Calculated properties

amorphous SiO₂ surface with an OH density of 4.1 nm⁻², reaction O-[C3H9Si]* + MoO2Cl2 → O-MoOCl2(O[C3H9Si])* at a full inhibitor layer of (dimethylamino)trimethylsilane (bound by SiMe3(NMe2) + H* → SiC3H9* + C2H7N; 2.8 per nm²), 1.45 nm² cell, gas at 10 Pa
functional: transition-state theory on HSE06-D3(BJ)//r2SCAN+rVV10
remark: not checked against measurements; an unconfirmed saddle; one patch of a glass that a learned potential made; the product can fall back, so it assumes a further step that takes 1 s; the slab has a lower form; with estimated vibrations
log10 of the net rate per site in s⁻¹, ignoring competing reactions (250 °C): -11.4
log10 of the net rate per site in s⁻¹, ignoring competing reactions (400 °C): -11.5
log10 of the net rate per site in s⁻¹, ignoring competing reactions (550 °C): -11.9

amorphous Al₂O₃ surface with an OH density of 7.2 nm⁻², reaction [C4H7O2]* + MoCl5 → Cl* + [C4H7O2]MoCl4* at a full inhibitor layer of butanoic acid (bound by nPrCOOH + OH* → C4H7O2* + H2O; 4.5 per nm²), less one molecule per cell,, 1.11 nm² cell, gas at 10 Pa
functional: transition-state theory on optB88-vdW//r2SCAN+rVV10
remark: not checked against measurements; an unconfirmed saddle; one patch of a glass that a learned potential made; the product can fall back, so it assumes a further step that takes 1 s; the reference layer relaxed to a lower form; the slab has a lower form; with estimated vibrations
log10 of the net rate per site in s⁻¹, ignoring competing reactions (250 °C): -15.8
log10 of the net rate per site in s⁻¹, ignoring competing reactions (400 °C): -13.8
log10 of the net rate per site in s⁻¹, ignoring competing reactions (550 °C): -13.8

amorphous HfO2 with 6.7 OH per nm², reaction O-H* + Ru(EtCp)2 → O-Ru(EtCp)* + EtCpH (Ru(EtCp)2 = bis(ethylcyclopentadienyl)ruthenium) at a full inhibitor layer of ethanol (bound by EtOH + OH* → C2H5O* + H2O; 5.9 per nm²), 1.19 nm² cell, gas at 10 Pa
functional: transition-state theory on r2SCAN+rVV10
remark: not checked against measurements; from a constrained structure, not a true saddle; one patch of a glass that a learned potential made; the final products' energy is unknown; with estimated vibrations
log10 of the net rate per site in s⁻¹, ignoring competing reactions (150 °C): -74.4
log10 of the net rate per site in s⁻¹, ignoring competing reactions (250 °C): -60.5
log10 of the net rate per site in s⁻¹, ignoring competing reactions (350 °C): -51.1

bare W(110), reaction Mo(NtBu)2(NMe2)2 → Mo(NtBu)2(NMe2)* + NMe2* (Mo(NtBu)2(NMe2)2 = bis(tert-butylimido)bis(dimethylamido)molybdenum) at a full inhibitor layer of bis(dimethylamino)dimethylsilane (bound by SiMe2(NMe2)2 → SiC4H12N* + C2H6N*; 1.3 per nm²), 1.48 nm² cell, gas at 10 Pa
functional: transition-state theory on r2SCAN+rVV10
remark: not checked against measurements; a product has no bond to the surface, and might desorb; the inhibitors move aside, over an unknown barrier; with estimated vibrations
log10 of the net rate per site in s⁻¹, ignoring competing reactions (150 °C): -34.7
log10 of the net rate per site in s⁻¹, ignoring competing reactions (250 °C): -29.3
log10 of the net rate per site in s⁻¹, ignoring competing reactions (350 °C): -25.6

clean (100) surface of TiN, reaction [C2H5O]* + Mo(NtBu)2(NMe2)2 → NMe2* + [C2H5O]Mo(NtBu)2(NMe2) (Mo(NtBu)2(NMe2)2 = bis(tert-butylimido)bis(dimethylamido)molybdenum) at a full inhibitor layer of ethanol (bound by EtOH → C2H5O* + ½ H2; 6.7 per nm²), 1.78 nm² cell, gas at 10 Pa
functional: transition-state theory on r2SCAN+rVV10
remark: not checked against measurements; from a constrained structure, not a true saddle; the final products' energy is unknown; with estimated vibrations
log10 of the net rate per site in s⁻¹, ignoring competing reactions (150 °C): -55.0
log10 of the net rate per site in s⁻¹, ignoring competing reactions (250 °C): -45.9
log10 of the net rate per site in s⁻¹, ignoring competing reactions (350 °C): -39.7

a-Si₃N₄ slab terminated by NH₂ (4.3 nm⁻²) and NH (4.3 nm⁻²), reaction [C2F3O2]* + Ru(EtCp)2 → EtCp* + [C2F3O2]Ru(EtCp) (Ru(EtCp)2 = bis(ethylcyclopentadienyl)ruthenium) at a full inhibitor layer of CF3COOH (bound by CF3COOH + NH2* → C2O2F3* + NH3; 3.4 per nm²), less one molecule per cell,, 1.16 nm² cell, gas at 10 Pa
functional: transition-state theory on ωB97M-V//r2SCAN+rVV10
remark: not checked against measurements; from a constrained structure, not a true saddle; its edge-sharing tetrahedra may be unusually reactive; one patch of a glass that a learned potential made; the final products' energy is unknown; the slab has a lower form; with estimated vibrations
log10 of the net rate per site in s⁻¹, ignoring competing reactions (150 °C): -50.9
log10 of the net rate per site in s⁻¹, ignoring competing reactions (250 °C): -41.4
log10 of the net rate per site in s⁻¹, ignoring competing reactions (350 °C): -35.0

bare molybdenum(110), reaction Mo(CO)6 → Mo(CO)5* + CO* at a full inhibitor layer of (dimethylamino)trimethylsilane (bound by SiMe3(NMe2) → SiC5H14N* + ½ H2; 2.0 per nm²), less one molecule per cell,, 1.54 nm² cell, gas at 10 Pa
functional: transition-state theory on rev-vdW-DF2//r2SCAN+rVV10
remark: not checked against measurements; from a constrained structure, not a true saddle; the product can fall back, so it assumes a further step that takes 1 s; with estimated vibrations
log10 of the net rate per site in s⁻¹, ignoring competing reactions (150 °C): 3.4
log10 of the net rate per site in s⁻¹, ignoring competing reactions (250 °C): 3.0
log10 of the net rate per site in s⁻¹, ignoring competing reactions (350 °C): 2.8

bare copper(111), reaction BuNH2 → C4H10N* + H* (by N-H scission; BuNH2 = butylamine), 0.88 nm² cell, gas at 10 Pa
functional: transition-state theory on optB88-vdW//r2SCAN+rVV10
remark: r2SCAN+rVV10 missed its lab check on sticking probabilities; assumes that the H is carried off
log10 of the net rate per site in s⁻¹, ignoring competing reactions (150 °C): -5.4
log10 of the net rate per site in s⁻¹, ignoring competing reactions (250 °C): -4.3
log10 of the net rate per site in s⁻¹, ignoring competing reactions (350 °C): -3.6
log10 of the net rate per site in s⁻¹, ignoring competing reactions (450 °C): -3.0

bare cobalt(0001), reaction Mo(MeCp)(CO)2(NO) → C8H6MoNO3* + H* (by C-H scission; Mo(MeCp)(CO)2(NO) = dicarbonyl(methylcyclopentadienyl)(nitrosyl)molybdenum), 0.84 nm² cell, gas at 10 Pa
functional: transition-state theory on r2SCAN+rVV10
remark: this method missed its lab check on sticking probabilities; assumes that the H is carried off; other bonds change too; with estimated vibrations
log10 of the net rate per site in s⁻¹, ignoring competing reactions (150 °C): -1.9
log10 of the net rate per site in s⁻¹, ignoring competing reactions (250 °C): 1.0
log10 of the net rate per site in s⁻¹, ignoring competing reactions (350 °C): 2.9
log10 of the net rate per site in s⁻¹, ignoring competing reactions (450 °C): 3.9

amorphous MoO₃ surface bearing 4.1 OH groups per square nanometer, a model of the native oxide on Mo metal, reaction Mo(cht)(CO)3 → Mo(cht)(CO)2* + CO (Mo(cht)(CO)3 = tricarbonyl(cycloheptatriene)molybdenum), 1.46 nm² cell, gas at 10 Pa
functional: transition-state theory on HSE06-D3(BJ)//r2SCAN+rVV10
remark: r2SCAN+rVV10 missed its lab check on sticking probabilities; an electron probably moves on adsorption; an upper limit; from a constrained structure, not a true saddle; one patch of a glass that a learned potential made; with estimated vibrations
log10 of the net rate per site in s⁻¹, ignoring competing reactions (150 °C): 1.8
log10 of the net rate per site in s⁻¹, ignoring competing reactions (250 °C): 1.0
log10 of the net rate per site in s⁻¹, ignoring competing reactions (350 °C): 0.5
log10 of the net rate per site in s⁻¹, ignoring competing reactions (450 °C): 0.1

bare ruthenium(0001), reaction [C5H14NSi]* + Ti(NMe2)4 → NMe2* + [C5H14NSi]Ti(NMe2)3* (Ti(NMe2)4 = tetrakis(dimethylamido)titanium) at a full inhibitor layer of (dimethylamino)trimethylsilane (bound by SiMe3(NMe2) → SiC5H14N* + ½ H2; 1.9 per nm²), 1.57 nm² cell, gas at 10 Pa
functional: transition-state theory on rev-vdW-DF2//r2SCAN+rVV10
remark: not checked against measurements; from a constrained structure, not a true saddle; with estimated vibrations
log10 of the net rate per site in s⁻¹, ignoring competing reactions (150 °C): -28.6
log10 of the net rate per site in s⁻¹, ignoring competing reactions (250 °C): -24.5
log10 of the net rate per site in s⁻¹, ignoring competing reactions (350 °C): -22.0

bare C54 TiSi₂(001) surface, reaction MoO2Cl2 → MoO2Cl* + Cl* at a full inhibitor layer of butanethiol (bound by BuSH → C4H9S* + H*; 5.1 per nm²), less one molecule per cell,, 1.57 nm² cell, gas at 10 Pa
functional: transition-state theory on r2SCAN+rVV10
remark: not checked against measurements; from a constrained structure, not a true saddle; other bonds change too; the product can fall back, so it assumes a further step that takes 1 s; the slab has a lower form; with estimated vibrations
log10 of the net rate per site in s⁻¹, ignoring competing reactions (250 °C): 2.9
log10 of the net rate per site in s⁻¹, ignoring competing reactions (400 °C): 2.3
log10 of the net rate per site in s⁻¹, ignoring competing reactions (550 °C): 0.6